Computed values

ordered Si$_{1.5}$Ge$_{1.5}$N$_4$ (#6), biaxial ε$_∥$ = -1.5%, (001) plane by DFT-PBEsol => mean atomic volume 11.2 Å³/atom